{"formula": "gaseous MoCl3(PMe3)⁻", "case": "anion of: trichloro(trimethylphosphine)molybdenum", "xc": "ωB97M-V//ωB97X-D3(BJ)", "2S+1 (ground state)": 5}
{"formula": "gaseous NiCl2(thf)", "case": "thf: tetrahydrofuran", "xc": "ωB97M-V//PBE0-D3(BJ)", "ground-state 2S+1": 3}
{"formula": "gaseous RuO2(OH)", "case": "name: hydroxodioxoruthenium", "xc": "ωB97M-V//ωB97X-D3(BJ)", "2S+1 (ground state)": 2}
{"formula": "gaseous Co(NH2)(chd)⁻", "case": "anion of: amido(1,3-cyclohexadiene)cobalt", "xc": "ωB97M-V//ωB97X-D3(BJ)", "remark": "a ground state's spin is unsure", "2S+1 (ground state)": 4}
{"formula": "gaseous CoCl(CO)⁺", "case": "cation of: carbonylchlorocobalt", "xc": "ωB97M-V//ωB97X-D3(BJ)", "2S+1 (ground state)": 4}
{"formula": "gaseous Mo((CH3)3CNH)Cl3", "xc": "ωB97M-V//ωB97X-D3(BJ)", "multiplicity of the electronic ground state": 3}
{"formula": "gaseous Ru(OAc)⁻", "case": "anion of: (acetato)ruthenium", "xc": "ωB97M-V//ωB97X-D3(BJ)", "2S+1 (ground state)": 5}
{"formula": "gaseous MoCl2(NCMe)⁻", "case": "anion of: (acetonitrile)dichloromolybdenum", "xc": "ωB97M-V//ωB97X-D3(BJ)", "remark": "a ground state's spin is unsure", "2S+1 (ground state)": 4}